Simulation summary

Zr at the Al Σ3 (112)[1-10] symmetric tilt GB (fcc), Al substitutional site, 3.1 Å off the boundary plane, 1 solute/0.78 nm² by DFT (r2SCAN) (remark: this method missed its lab check; may depend on the cell's size) → energy change on moving the solute from a substitutional site in bulk Al to the segregation site -0.29 eV